Calculated properties

formula & space group & system & theory & remark & valence band maximum below the vacuum level [eV] \\
\hline
SrHSBr & P63mc & (11-20) surface, 11.7 Å film & HSE06 hybrid DFT & - & 6.52 \\
BaCaAsF & No. 129 & (101) facet, 8.4-Å-thick slab & PBEsol+D3(BJ) & doubtful: the cells may differ in a second way, such as a distortion that only some of them made, so their differences needn't come from the stated change & 3.44 \\